{"formula": "cobalt gallium germanide (CoGaGe)", "sg": "F-43m", "case": "(110) surface plane, 7.9 Å film", "xc": "BEEF-vdW", "theoretical band gap [eV]": 0.0}
{"formula": "intermetallic V5MoMn4 (101) surface", "sg": "P4/mmm", "case": "11.3 Å film", "xc": "HISS", "theoretical band gap [eV]": 0.0}
{"formula": "gold copper gallium sulfide (AuCu2GaS4)", "sg": "I-42m", "case": "neutral sulfur self-interstitial (S_i), 32-atom cell, from the pure elements", "xc": "MACE-MPA-0 (machine-learned potential)", "formation energy [eV]": 1.2}
{"formula": "intermetallic HfNb2Sn (100) surface", "sg": "P2_1/m", "case": "12.7 Å film", "xc": "r²SCAN", "surface energy [J/m²]": 2.2}
{"formula": "Ni7Cu2", "sg": "P-62m", "xc": "r²SCAN", "transverse speed of sound in a polycrystal [km/s]": 2.703, "elastic Debye temperature [K]": 408.9}
{"formula": "TiPtS3Se", "sg": "Cm", "case": "neutral S vacancy (site 2 of 3), 36-atom cell, from the pure elements", "xc": "rev-vdW-DF2", "remark": "doubtful: it includes the strain energy of another functional's geometry", "formation energy [eV]": 2.0}
{"formula": "Sn3Si4C3", "sg": "P1", "xc": "r²SCAN", "lattice constant a [Å]": 3.651, "lattice constant b [Å]": 3.653, "lattice constant c [Å]": 15.64}
{"formula": "intermetallic AuCu2Zn (100) surface", "sg": "I-4m2", "case": "9.4 Å film", "xc": "HSEsol", "theoretical band gap [eV]": 0.0}
{"formula": "ordered Rb0.5Li0.5HCl2", "sg": "I222", "xc": "PET-MAD-S 1.6 (machine-learned potential)", "bulk modulus [GPa]": 15}
{"formula": "ordered PbS0.75Se0.25 (100) surface", "sg": "Pmmn", "case": "4.2 Å film", "xc": "HSE", "electron affinity [eV]": 2.9}
{"formula": "scandium indium nitride (Sc2InN)", "sg": "P6_3/mmc", "case": "(10-10) surface plane, 5.6 Å film", "xc": "r²SCAN", "work function [eV]": 3.8}
{"formula": "Mg2Zn5S6Se", "sg": "R3m", "case": "substitutional indium on the zinc site (In_Zn) (site 5 of 5), 1 in 15", "xc": "vdW-DF2", "remark": "doubtful: the moment doesn't fit the electron count, so bands are partly filled on this k-mesh", "net spin moment of the cell [μB]": 0.875, "largest spin moment on one atom [μB]": 0.221}
{"formula": "CuAgZnSiSe2Te2", "sg": "C2", "xc": "r²SCAN", "remark": "doubtful", "mean electron effective mass [electron masses]": 0.10}
{"formula": "intermetallic MnFeNi2", "sg": "P4/mmm", "case": "neutral interstitial hydrogen (H_i), 32-atom cell", "xc": "r2SCAN+rVV10", "density of states within about 0.4 eV of the Fermi level [states/eV per atom]": 0.668, "net spin moment of the cell [μB]": 0.000, "largest spin moment on one atom [μB]": 3.590}
{"formula": "cesium sodium antimonide (CsNaSb)", "sg": "I4/mmm", "case": "(100) surface plane, 8.2 Å film", "xc": "HSE", "remark": "doubtful: this k-mesh is coarse for a metal", "work function [eV]": 2.7}
{"formula": "intermetallic CaIn3Bi2 (110) surface", "sg": "C2/c", "case": "11.2 Å film", "xc": "MS-B86bl", "remark": "doubtful: it includes the strain energy of another functional's geometry", "surface energy [J/m²]": 0.3}